First-principles data

Crystal & Case & Functional & Remark & Result \\
\hline
bare (001) surface of C54-TiSi2 & surface Si atom (bonded to 2 Si and 4 Ti, and to C of the adsorbate; level with the adsorbate-free surface's top heavy atom) beside intact adsorbed pyridine, surface coverage 0.64 nm⁻² & r²SCAN+rVV10 & the thin slab distorts; the surface is metastable, as it has a lower form & interatomic distance between bonded Si atoms 2.53 Å; smallest bond length d(Si–Ti) 2.62 Å; largest bond length d(Si–Ti) 2.92 Å; interatomic distance of the Si-C bond (substrate to adsorbate) 1.97 Å \\
(111) face of silicon whose topmost atoms each carry a single chlorine atom & surface Si atom (bonded to 3 Si, and to C of the adsorbate; 2.0 Å below the adsorbate-free surface's top heavy atom) beside reacted InMe3 (split into C2H6ClIn (with Cl from the slab, with no bond to the surface) and CH3 (on Si)), surface coverage 0.87 nm⁻² & r²SCAN+rVV10 & other products may be lower & interatomic distance between bonded Si atoms 2.36 Å; interatomic distance of the Si-C bond (substrate to adsorbate) 1.88 Å \\
buckled-dimer Si0.5Ge0.5(100)p(2×2) surface without adsorbates & surface Si atom (bonded to Si and 2 Ge, and to C of the adsorbate; 0.5 Å below the adsorbate-free surface's top heavy atom) beside reacted AlMe3 (split into C2H6Al (on Ge and Si) and CH3 (on Si)), surface coverage 0.82 nm⁻² & r²SCAN+rVV10 & one random arrangement of the alloy; other products may be lower & interatomic distance between bonded Si atoms 2.42 Å; smallest bond length d(Si–Ge) 2.44 Å; largest bond length d(Si–Ge) 2.53 Å; interatomic distance of the Si-C bond (substrate to adsorbate) 2.01 Å \\